[PBEsol on r2SCAN+rVV10 geometries] a free-standing (101) film of 8 cation layers cut from polar orthorhombic (Pca21) ZrO2, polar axis c, bare (remark: not checked against measurements): energy of the parent bulk crystal relative to the bulk monoclinic (P21/c) phase = 52.3 meV per cation
[LDA on r2SCAN+rVV10 geometries] T-phase (P42/nmc) Hf0.5Zr0.5O2 (101) film with 2 layers of metal ions and vacuum on both sides, indexed on a 3.6 × 3.6 × 5.2 Å cell, Hf and Zr in alternate planes, in-plane lattice relaxed, with areas as cut, bare (remark: not checked against measurements): energy of the parent bulk crystal relative to the bulk monoclinic (P21/c) phase = 84.7 meV per cation
[LDA on r2SCAN+rVV10 geometries] a free-standing (111) film of 2 cation layers cut from polar orthorhombic (Pca21) HfO2, polar axis c, 1×2 cell, with 1 × (O²⁻ added on the positive face and O²⁻ taken off on the negative face) per 90 Å² cell, faces named by its polarization as cut (remark: not checked against measurements): energy of the parent bulk crystal relative to the bulk monoclinic (P21/c) phase = 48.6 meV per cation